We ran LAK ΔSCF on r2SCAN geometries on an O atom (neighbours Ga at 1.80 Å (which has 4 O), Ga at 1.87 Å (5 O), In at 2.19 Å (6 O); 2.49 Å from the defect) at an O vacancy (charge +2; the missing O was bonded to 2 In and 2 Ga; nearest metals In at 2.1 Å, Ga at 2.4 Å, Ga at 2.5 Å, In at 2.5 Å and Ga at 3.6 Å) in amorphous In-Ga oxide (In:Ga = 1:2) (remark: not checked against measurements; a learned potential made the glass; without the cell's charged background, about 0.2 eV higher per unit of positive charge) and found that its ΔE_B(O 1s) with respect to the pristine-film O average is 0.25 eV. When the band of the wag of SiH2 bonded to C and Si (mixed with the rock of CH3 bonded to Si; one mode per cell) at the reacting site after the step SiH3CH3(g) → SiH2CH3* + H* (at the two atoms of one dimer (bare Si and bare Si)) on clean Si(001)-2×1 (2.4 nm² cell) is calculated with GGA-PBEsol (remark: not checked against measurements; the product may have lower forms), the IR band intensity per simulation cell (electric field along the surface normal) is 13 km/mol. When the reaction MoH(NH2)Cp2* → MoHCp2* + NH2* on Mo/N-terminated β-Mo2N(001) is calculated with harmonic transition-state theory on optB88-vdW//rev-vdW-DF2 (remark: the same calculation in rev-vdW-DF2 missed its lab check on barriers), the 200 °C forward rate constant, log10(k/s⁻¹) is 7.6, the 300 °C forward rate constant, log10(k/s⁻¹) is 8.6, the 400 °C forward rate constant, log10(k/s⁻¹) is 9.3 and the common logarithm of the rate constant of the back reaction in s⁻¹ per site, at 300 °C and unit coverages is 7.7. When the second intermediate in the aqueous cleavage of the Si-Ge bond of Si(GeH3)2F-GeH3 (a cluster model of SiGe) by OH⁻ (3 further explicit waters, etchant at 1 mol/L, associative path; at this point: with the bond broken and a new group on the center) is calculated with B3LYP-D4/C-PCM, the length of the Si–Ge bond to the leaving group is 4.381 Å, the new Si–O bond length is 1.645 Å and the new bond–leaving group bond angle is 93 degrees. We ran r²SCAN on near-interface Ga_Al in an a-Al2O3/a-InGaZn4O7 stack (distance to interface 1 = 0.9 Å, in a-Al2O3, O coordination number 4) (remark: one site in one model; shallow levels aren't counted) and found that its q for E_VBM ≤ E_F ≤ E_CBM in a-InGaZn4O7 is 0.00 e. When Ti(NMe2)4 adsorbed on bare Cu(111) (coverage 0.67 per nm², intact) is calculated with r2SCAN+rVV10, the sum of the net atomic Bader charges over the adsorbate is 0.08 e and the change in work function on adsorption (ΔΦ) is -1.48 eV. When an O atom (bonded to 4 Ga; 3.74 Å from the defect) at an O vacancy holding two H (charge +2; as one H on metal and a hydroxyl; the missing O was bonded to 3 Ga; nearest metals Ga at 1.8 Å, Ga at 1.8 Å, Ga at 2.6 Å, Ga at 3.1 Å and Ga at 3.5 Å) in Ga2O3 in the amorphous state is calculated with r²SCAN (remark: such values missed their lab check; a learned potential made the glass; the sign means little, as η is near 1), the NQCC C_Q for ¹⁷O is 2.79 MHz and the asymmetry η_Q of the quadrupole coupling tensor is 0.94. We ran LAK on r2SCAN geometries on the nearest metal to an H on metal at an O vacancy holding two H (charge 0) in a-GaZnO (Ga:Zn = 2:1) (remark: such values missed their lab check; a learned potential made the glass) and found that its mean abs(C_Q) of ⁷¹Ga for 4 sites with Ga as that atom is 20.2 MHz, its lowest gallium-71 quadrupolar coupling magnitude C_Q across 4 sites where the atom is gallium is 14.6 MHz, its maximum absolute ⁷¹Ga quadrupolar coupling constant C_Q among 4 sites where that atom is Ga is 26.5 MHz and its standard deviation (1σ) of the magnitude of the ⁷¹Ga quadrupolar coupling constant C_Q over 4 sites where that atom is Ga is 5.0 MHz. When C2H6 adsorbed on the Co/Si termination of CoSi(100) is calculated with rev-vdW-DF2 (remark: this method missed its lab check on binding energies), the harmonic-oscillator adsorption free energy at 10 Pa, 200 °C is 0.65 eV, the harmonic-oscillator adsorption free energy at 10 Pa, 300 °C is 0.86 eV and the harmonic-oscillator adsorption free energy at 10 Pa, 400 °C is 1.06 eV. We ran PBE0-D3(BJ)//ωB97X-D3(BJ) on ion-pair production in the gas phase (e + Mg(NCO)2 → Mg(NCO)⁺ + NCO⁻ + e) (remark: not checked against measurements) and found that its thermodynamic energy threshold E_thr at 0 K is 9.07 eV. When the bond-breaking step MoF5* → MoF4* + F* on boron-precovered molybdenum (110), 23.2 B nm⁻² (periodic surface cell of 1.12 square nanometres) is calculated with RPBE//rev-vdW-DF2 (remark: the saddle has no imaginary mode on a rigid slab), the transition-state energy referenced to the vapor-phase reactant is -0.91 eV and the TS energy shift, covered minus clean surface, gas-referenced is 1.58 eV. When gaseous GaMe2(OEt) (name: ethoxodimethylgallium) is calculated with CCSD(T)//ωB97X-D3(BJ) (remark: not checked against measurements), the ionization energy without geometry relaxation is 9.75 eV and the adiabatic ionisation energy is 8.90 eV. We ran r²SCAN on an In atom (bonded to 5 O; to 6 O without the defect; 3.18 Å from the defect) at interstitial H (charge -1; as H on metal; nearest metals Zn at 1.7 Å, In at 2.1 Å, Ga at 2.2 Å, In at 3.2 Å and In at 3.7 Å) in amorphous InGaZnO_x (In/Ga/Zn molar ratio 4/1/1) (remark: not checked against measurements; a learned potential made the glass; usually not the lowest form at this charge; includes a lasting rearrangement of the glass; without the cell's charged background, about 0.2 eV higher per unit of positive charge; with the core hole its sign may differ) and found that its In 1s binding energy shift without final-state effects, relative to the In average in the defect-free film is 0.22 eV and its In 1s binding energy shift without final-state effects, relative to the same atom in the absence of the defect is 0.31 eV. We ran HSE06 (relaxed in HSE06) on interstitial O in a non-crystalline In-Ga-Zn mixed oxide (In:Ga:Zn = 1:1:4 by moles of metal) (at a site where it rests at charge 0 as a peroxide ion, with O bonded to Zn at 2.02 Å, Zn at 2.06 Å, In at 2.62 Å, and O bonded to Zn at 2.03 Å, Zn at 2.05 Å, Zn at 2.10 Å) (remark: a learned potential made the glass; not checked against measurements, and a related check on crystals missed; one site in one model) and found that its effective correlation energy U is -0.35 eV. We ran PBE0-D3(BJ)//ωB97X-D3(BJ) on the FeO(OH) + OH dissociation channel of the isolated FeO(OH)2 molecule (remark: not checked against measurements; the double hybrid and the other functionals disagree; a ground state's spin is unsure) and found that its bond dissociation energy at 0 K is 2.82 eV. We ran ωB97M-V//ωB97X-D3(BJ) on the gas-phase dissociation Nb(NtBu)(OH)3⁻ → Nb(NtBu)(OH)2 + OH⁻ (remark: not checked against measurements) and found that its D(0 K) is 3.34 eV. When an O–O defect pair (O_i–O_i) in corundum (Al2O3) (charge +2, spin 1, about C1 symmetry, nucleus: O with 4 Al at 1.84 to 2.03 Å, 5.64 Å from the atom with the most spin) is calculated with HSE, the isotropic hyperfine parameter a for ¹⁷O is -9.64 MHz, the electron–nuclear dipolar coupling constant T for ¹⁷O (A∥ = A_iso + 2T) is -5.97 MHz, the ¹⁷O NQCC is 2.31 MHz, the asymmetry of the EFG tensor is 0.15, the Voronoi atomic spin population ρ is 0.065 electrons and the N_s↑ − N_s↓ in the atom's PAW sphere is 0.003 electrons. We ran HSE06 on r2SCAN geometries on an O atom (neighbours Ga at 1.79 Å (which has 4 O), Zn at 1.96 Å (3 O), In at 2.14 Å (5 O); 2.43 Å from the defect) at interstitial H (charge -1; as H on metal; nearest metals Zn at 1.7 Å, In at 1.8 Å, In at 2.7 Å, Zn at 3.3 Å and In at 3.4 Å) in amorphous InGaZnO_x (In/Ga/Zn molar ratio 1/3/6) (remark: such values missed their lab check; a learned potential made the glass; usually not the lowest form at this charge) and found that its NQCC C_Q for ¹⁷O is 5.30 MHz and its asymmetry η_Q of the quadrupole coupling tensor is 0.68. When the gas-phase reaction ZnMeI → ZnI + Me is calculated with ωB97M-V//PBE0-D3(BJ) (remark: this method missed its lab check), the BDE_298 is 302.8 kJ mol⁻¹, the reaction Gibbs free energy at 298 K and 1 bar is 258 kJ mol⁻¹, the reaction Gibbs free energy at 500 K and 1 bar is 227 kJ mol⁻¹ and the reaction Gibbs free energy at 700 K and 1 bar is 195 kJ mol⁻¹. We ran scalar-relativistic r2SCAN on the germanium–iridium neutral-atom pair in isolation (lowest-energy spin-unrestricted solution found) and found that its total spin squared ⟨S²⟩ at an interatomic distance of 0.8 Å is 0.76, its total spin squared ⟨S²⟩ at an interatomic distance of 0.9 Å is 0.76, its total spin squared ⟨S²⟩ at an interatomic distance of 1 Å is 0.75, its total spin squared ⟨S²⟩ at an interatomic distance of 1.1 Å is 0.75, its total spin squared ⟨S²⟩ at an interatomic distance of 1.2 Å is 0.75 and its total spin squared ⟨S²⟩ at an interatomic distance of 1.3 Å is 0.76. We ran dielectric-dependent r2SCAN hybrid on r2SCAN geometries on Te substituting for As at the As core of a 90° Shockley partial in cubic GaAs (F-43m) (Burgers vector 1/6⟨112⟩, line along ⟨110⟩, glide plane (111), core structure: glide set, with the double-period reconstruction, one defect per 16.0 Å of line) (remark: the same calculation in r2SCAN missed its lab check in Si; includes the potential of a charged line, which depends on the cell) and found that its E_b to the dislocation (E_b > 0 attractive), E_F at midgap, q_core = -1, q_bulk = +1 is 0.33 eV. We ran r2SCAN+rVV10 on layered hexagonal (held flat) AlN with compensating vacancies on 4.17% of the cation sites and compensating vacancies on 4.17% of the N sites (relaxed lattice, Al46N46 simulation cell) and found that its mean atomic charge of Al from Bader analysis is 2.52 e and its mean atomic charge of N from Bader analysis is -2.52 e. When tetrakis(dimethylamido)molybdenum adsorbed on clean W(110) (1.13 nm² periodic slab model) is calculated with RPBE//r2SCAN+rVV10 (remark: not checked against measurements; a lower, reacted state exists; the adsorbed molecule has a nearly broken bond), the adsorption energy for molecular (undissociated) adsorption, negative if favourable is -0.71 eV. When the technetium–lutetium neutral-atom pair in isolation (collision treated classically, repulsive wall only, lowest state found, as a function of relative translational energy) is calculated with scalar-relativistic LDA (remark: not checked against measurements), the transport cross section at 100 eV is 4.53 Å², the transport cross section at 300 eV is 3.09 Å², the transport cross section at 1000 eV is 1.85 Å² and the transport cross section at 3000 eV is 1.05 Å². When the reaction O-H* + Ru(tmm)(CO)3 → O-Ru(CO)3(tmm·H)* (Ru(tmm)(CO)3 = tricarbonyl(trimethylenemethane)ruthenium) on SiOCH, modeled as methylated amorphous SiO2 with 2.8 Si-CH3 and 1.4 OH per nm² (1.45 nm² surface unit cell, gas-phase pressure of 10 Pa) is calculated with transition-state theory on optB88-vdW//r2SCAN+rVV10 (remark: r2SCAN+rVV10 missed its lab check on sticking probabilities; one patch of a glass that a learned potential made; the saddle may be that of another motion; the slab may have a lower form), the Arrhenius activation energy referenced to the adsorbed state at 250 °C is 0.98 eV, the decadic logarithm of the rate coefficient in s⁻¹ for reaction out of the adsorbed state at 250 °C is 3.5, the log10(k_rev/s⁻¹) at 250 °C is 1.6 and the log10 of the gross forward rate per site in s⁻¹ at 250 °C, not corrected for the reverse reaction is -3.3. We ran GGA-PBEsol on Li_i migration in 3C-SiC (path: the lowest for long-range travel, charge +1) (remark: not checked against measurements) and found that its lowest principal component of the activation elastic dipole tensor, transition state minus the orientation average of the ground state (positive if the crystal expands) is -3.8 eV, its middle eigenvalue of ΔP = P_saddle − ⟨P_ground state⟩, with ⟨ ⟩ the average over orientations (positive for lattice expansion) is 5.2 eV and its highest principal value of the activation elastic dipole tensor (saddle point minus orientation-averaged ground state, positive for expansion) is 5.2 eV. When Hf0.5Zr0.5O2:Ce (Pca2₁, Ce on 18.8% of cation sites) (zero stress, single Hf13Zr13Ce6O64 SQS, single domain, axis 1 ∥ long axis, axis 3 ∥ P (fluorite reference)) is calculated with GGA-PBEsol (remark: not checked against measurements), the d33 is -2.3 pm/V, the d31 is -0.8 pm/V, the d32 is -2.2 pm/V, the d15 is -1.1 pm/V, the d24 is 9.9 pm/V and the effective piezoelectric coefficient d33,f of a clamped film along c is -3.42 pm/V. When the surface step MoBr4* + SiCl3* → MoBr3* + SiBrCl3* on the silicon-terminated (110) face of Mo3Si is calculated with harmonic transition-state theory on r2SCAN+rVV10//rev-vdW-DF2 (remark: the same calculation in rev-vdW-DF2 missed its lab check on barriers), the log10 of the forward rate constant in s⁻¹ at 200 °C, per site at unit coverages is 3.7, the log10 of the forward rate constant in s⁻¹ at 300 °C, per site at unit coverages is 5.3 and the log10 of the forward rate constant in s⁻¹ at 400 °C, per site at unit coverages is 6.4. We ran r2SCAN on r2SCAN+rVV10 geometries on a C atom (in C5HF6O2; bonded to O and 2 C; one of 2 alike) of reacted hexafluoroacetylacetone (enol) (split into C5HF6O2 (on Zr) and H (on O)) on hydroxylated monoclinic ZrO2 (-111) facet with 4.5 μ-OH groups per nm² (coverage = 0.75/nm2) (remark: other products may be lower; less sure, as electrons probably drifted into a level that the hole pulls down) and found that its Bader charge of C with the core hole (hole charge included) is -0.17 e and its adsorbate Bader electron gain in the core-hole state (overstates charge transfer) is 0.26. We ran PBE0-D3(BJ)/SMD//B3LYP-D4 on the aqueous oxidation of the Si-Si bond of SiH3-SiH3 (a cluster model of silicon) by H2SO5 (one-step oxidation mechanism, with 3 additional explicit waters, etchant as a preformed complex at 1 M) (remark: this method missed its lab check; the change with temperature is unreliable) and found that its common logarithm of the transition-state theory (TST) rate per bond per second with 1 molar pre-associated etchant at 80 °C is -5.4 and its common logarithm of the transition-state theory (TST) rate per bond per second with 1 molar pre-associated etchant at 130 °C is -4.0. We ran PBEsol ΔSCF on r2SCAN+rVV10 geometries on a surface Ga atom (bonded to 3 O; 1.3 Å below the adsorbate-free surface's top heavy atom) beside reacted AlMe2Cl (split into CH3AlCl (on O) and CH3 (on O)) on bare, unpassivated amorphous InGaZnO4 (coverage = 0.86/nm2) (remark: its lab check passed, but had no case like this; one small patch, and a learned potential made the glass; its calibration, in a metal, may not carry over; other products may be lower) and found that its Ga 2p3/2 core-electron binding energy (CEBE) from the adsorbate-free substrate's vacuum level on a scale anchored to one measured line is 1123.25 eV. When RbBi2 (Fd-3m) (r2SCAN structure) is calculated with HSE (remark: without dispersion, so weakly bound layers or chains may lie too far apart), the average carrier speed at the Fermi level is 12.9 ×10⁵ m/s.